DFT results

With r²SCAN, we obtain for Os2SnSi3 (C2221) a density of 10.23 g/cm3, an energy above the convex hull of competing phases of 206 meV atom⁻¹ and a cohesive energy of 5.75 eV per atom.